Calculated properties

At the HSE06 (partly with r²SCAN force constants) + T-matrix and Boltzmann transport level, the La$_\text{C}$ defect in 4H-silicon carbide (4H polytype, hexagonal (h) C site, charge -1, La relaxed off the site, no free-carrier scattering, 1e20 defects/cm³, averaged over directions) (remark: the same calculation in r2SCAN missed its lab check on dopants that give free carriers; the defect's scattering is probably a little low; from a small supercell, whose images affect the defect strongly) shows a reduction of the lattice thermal conductivity at 300 K of 75 % and an added thermal resistivity at 300 K of 6.4 m K/kW.